First-principles data

Formula & Symmetry & System & Theory & Result \\
\hline
Bi2FeCrO6 & R3 & - & DFT (r2SCAN) & net magnetization 0.20 μB/atom \\
Sr5Hf2Ta11Fe8Ru4Sb13S5 & P-4m2, tetragonal & - & DFT (r2SCAN) & B0 122 GPa \\
Sr3YBi3 & P213 & temperature: 300 & Boltzmann equation in r2SCAN+rVV10 & κl,avg (300 K, phonon BTE, r2SCAN) 0.94 W m-1 K-1; lowest directional κL at 300 K (r2SCAN, phonon BTE) 0.94 W m-1 K-1; max/min LTC anisotropy at 300 K (DFT-r2SCAN + BTE) 1.00; average phonon broadening relative to mode frequency at 300 K from the BTE with the r2SCAN functional 1.72 %; off-diagonal fraction κOD/κL at 300 K (BTE, r2SCAN) 20.75 % \\
MgSi2P2Cl2 & R-3m & - & r2SCAN+rVV10 & E_form -1.04 eV per atom \\